{"formula": "Ce₂ZrO₆", "sg": "P3̄m1, no. 164", "xc": "PBE", "energy relative to the Immm structure [meV/atom]": -6.05}